{"formula": "ordered Sc0.25Ga0.5Al0.25N", "sg": "Pmm2, orthorhombic", "case": "+2% uniaxial strain along [100]", "xc": "HSE12s", "calculated band gap [eV]": 3.85}
{"formula": "PdIn2", "sg": "I4/mcm, tetragonal", "case": "-0.8% biaxial strain in the (100) plane", "xc": "GGA-PBEsol", "calculated band gap [eV]": 0.00}
{"formula": "ε-TiO", "case": "+4.5% biaxial strain in the (0001) plane, other dimensions held", "xc": "MN15-L", "calculated band gap [eV]": 0.00}
{"formula": "Rb2SeO2F4", "sg": "I4/mmm, tetragonal", "xc": "CAM-B3LYP", "calculated band gap [eV]": 8.42}
{"formula": "InGa2B2As5", "sg": "R3m, rhombohedral", "case": "at 1.5 GPa", "xc": "vdW-DF3-opt1", "calculated band gap [eV]": 0.00}
{"formula": "TiMo2", "sg": "Cmmm", "xc": "LDA", "calculated band gap [eV]": 0.00}
{"formula": "BaPtAl2", "sg": "R-3m, rhombohedral", "xc": "r²SCAN", "calculated band gap [eV]": 0.00}
{"formula": "sphalerite-type CdSe", "case": "-2% biaxial strain in the (110) plane", "xc": "mBJ", "calculated band gap [eV]": 1.85, "expt.": "unstrained CdSe (sphalerite, F-43m): band gap = 1.7 eV (300 K, direct)"}
{"formula": "Ta2W2Mo", "sg": "I4mm, tetragonal", "xc": "TM", "calculated band gap [eV]": 0.00}
{"formula": "RbK2ReO4", "sg": "I-4", "xc": "LC-ωPBE", "calculated band gap [eV]": 9.20}
{"formula": "CaYAgSe3", "sg": "Cmcm", "case": "on the lattice of SrYAgSe3", "xc": "r²SCAN", "calculated band gap [eV]": 1.71}
{"formula": "β-cristobalite SiO2", "sg": "I-42d, tetragonal", "xc": "GW (G0W0@PBE)", "calculated band gap [eV]": 8.94, "expt.": "SiO2 (phase not stated): band gap = 9.0 eV (indirect)"}